Computed values

We ran r2SCANh on Ca3N2 (Ia-3) and found that its theoretical minimum direct band gap is 2.14 eV, its ρ is 2.66 g cm⁻³ and its formation energy with respect to competing phases is -65 meV/atom. In experiments on Ca3N2 (Ia-3), the band gap is 1.55 eV (α, anti-bixbyite) and the density is 2.63 g/cm³ (cubic, X-ray).